DFT results

3C-SiC, Mn dopant on a C site, net charge +2, 3 unpaired e⁻, Mn relaxes off-site to a V-Mn_i-like complex, 1E20 defects/cc, no scattering by free electrons or holes by r2SCAN + T-matrix and Boltzmann transport (remark: this method missed its lab check on dopants that give free carriers; the defect's scattering is probably a little low; leaves out scattering by the defect's spin or reorientation; may not be converged in the phonon mesh) → κ_L (300 K, defect IFC perturbation only) 203 W/(m K)
ZnInGaO4 (R3m), Mg on In's site, ordered model, charge +1, no free-carrier scattering, averaged over directions by PBEsol (partly with r2SCAN force constants) + T-matrix and Boltzmann transport (remark: the same calculation in r2SCAN missed its lab check on dopants that give free carriers; the defect's scattering is probably a little low; the real, disordered material conducts heat much less well) → κ_ph (T = 300 K, n_def = 1 × 10¹⁷ cm⁻³) 23.2 W/(m K), lattice thermal conductivity κ_L (300 K, 1e18 defects/cm³) 23.1 W/(m K), lattice thermal conductivity (LTC) with 1 × 10^19 defects/cm^3 at room temperature 22.2 W/(m K), κ_L at room temperature with 1 × 10²⁰ defects/cm³ 17.2 W/(m K), κ_L at room temperature with 1 × 10²¹ defects/cm³ 8.63 W/(m K)
bixbyite indium sesquioxide (Ia-3, no. 206), Ni atom occupying an In lattice site (Ni_In), In site with S6 symmetry, charge state +1, free-carrier scattering neglected, defect concentration 1 × 10²⁰ cm⁻³ by HSE06 (partly with r2SCAN force constants) + T-matrix and Boltzmann transport (remark: the same calculation in r2SCAN missed its lab check on dopants that give free carriers; the defect's scattering is probably a little low; the change in the bonds probably reaches beyond the atoms calculated) → κ_L (300 K, defect IFC perturbation only) 12.1 W/(m K)
elemental silicon-I, Te on a lattice site (Te_Si), defect charge +1, spin moment 1 μ_B, phonon-electron scattering not included by HSE06 (partly with r2SCAN force constants) + T-matrix and Boltzmann transport (remark: the same calculation in r2SCAN missed its lab check on dopants that give free carriers; leaves out scattering by the defect's spin or reorientation; rough, as it's largely extrapolated to long waves; from a small supercell, whose images affect the defect strongly) → κ_L at room temperature with 1 × 10²¹ defects/cm³ 20.9 W/(m K)
wurtzite aluminium nitride, Y atom occupying an Al lattice site (Y_Al), defect charge q = 0, n_def = 1 × 10^20 cm^-3, orientation-averaged by PBEsol (partly with r2SCAN force constants) + T-matrix and Boltzmann transport (remark: the same calculation in r2SCAN missed its lab check) → κ_L (300 K, defect mass perturbation only) 150 W/(m K), κ_L (300 K, defect IFC perturbation only) 167 W/(m K)
alpha-Ga2O3 (R-3c), Mo on Ga's site, charge +3, no free-carrier scattering, 1e20 defects/cm³, averaged over directions by r2SCAN + T-matrix and Boltzmann transport (remark: this method missed its lab check on dopants that give free carriers; the defect's scattering is probably a little low; the change in the bonds probably reaches beyond the atoms calculated) → lattice thermal conductivity κ_L at room temperature for a boundary mean free path of 20 nm 5.13 W/(m K), lattice thermal conductivity κ_L at room temperature for a boundary mean free path of 100 nm 7.58 W/(m K), lattice thermal conductivity κ_L at room temperature for a boundary mean free path of 1000 nm 11.1 W/(m K)
cubic boron monoarsenide (F-43m, no. 216), Al atom occupying a B lattice site (Al_B), neutral charge state by r2SCAN + T-matrix and Boltzmann transport (remark: this method missed its lab check) → κ_ph (T = 300 K, n_def = 1 × 10¹⁷ cm⁻³) 1430 W/(m K), lattice thermal conductivity κ_L (300 K, 1e18 defects/cm³) 1230 W/(m K), lattice thermal conductivity (LTC) with 1 × 10^19 defects/cm^3 at room temperature 624 W/(m K), κ_L at room temperature with 1 × 10²⁰ defects/cm³ 193 W/(m K), κ_L at room temperature with 1 × 10²¹ defects/cm³ 71.4 W/(m K)
rock-salt magnesium monoxide, vacant O lattice site, +2 charge state, excluding phonon scattering by free carriers by PBEsol (partly with r2SCAN force constants) + T-matrix and Boltzmann transport (remark: the same calculation in r2SCAN missed its lab check on dopants that give free carriers; the defect's scattering is probably a little low; a lower structure may have been missed; this charge state may not be the stable one) → κ_ph (T = 300 K, n_def = 1 × 10¹⁷ cm⁻³) 54.2 W/(m K), lattice thermal conductivity κ_L (300 K, 1e18 defects/cm³) 54.0 W/(m K), lattice thermal conductivity (LTC) with 1 × 10^19 defects/cm^3 at room temperature 52.4 W/(m K), κ_L at room temperature with 1 × 10²⁰ defects/cm³ 42.0 W/(m K), κ_L at room temperature with 1 × 10²¹ defects/cm³ 21.0 W/(m K)